Simulation summary

Compound	Case	Functional	Remark	Result
self-trapped holes (a peroxide at charge +2) in amorphous InGaZnO4 of low density (4.75 g/cm³)	on atoms within a few Å of an O site at the top of the valence band, originally bonded to Zn at 1.91 Å, Zn at 1.98 Å, In at 2.06 Å, Fermi level at the conduction band minimum, against the perfect film	DFT (r2SCAN)	a learned potential made the glass; not checked against measurements, and a related check on crystals missed; one site in one model; the holes would rather be in the valence band	E_f (q = +2) 3.62 eV
HCO/Ru(10-11) adsorption system	-	rev-vdW-DF2	this method missed its lab check	formation energy taking CH4(g), H2O(g) and H2(g) as reference states 0.56 eV